DFT results

Task: estimate the r²SCAN result for Pt$_3$AuZn$_2$(110) surface (space group P4/mmm, No. 123) (10.1 Å thin film).
Answer: electron work function 5.02 eV

Q: What does r²SCAN+D3(BJ) give for the $\mathrm{v_{O}}^{0}$ defect in TaOCl$_2$Br (space group C2/m, No. 12) (periodic cell with 30 atoms)?
A: The total spin magnetic moment of the cell is 2 Bohr magnetons and the maximum atom-resolved spin moment is 0.263 Bohr magnetons.

Task: estimate the PET-OMAD-S (machine-learned potential) result for WNbTi8N10 (space group #65) (remark: doubtful: the cell and its end members may not have kept one structure).
Answer: mixing enthalpy with respect to I4/mmm Ti$_4$NbN$_5$ and I4/mmm Ti$_4$WN$_5$ -1.130 meV/atom

Task: estimate the HISS result for Hg$_3$ZnSe$_2$Te$_2$(11-20) surface (space group R3m, No. 160) (11.0 Å thin film).
Answer: IP 5.77 eV